First-principles data

formula; space group; functional; cell volume per atom [A^3/atom]
C13H11ClF3NO2; P-1; r2SCAN+rVV10; 10
intermetallic IrPd₄Al₅; P4/mmm; r2SCAN; 14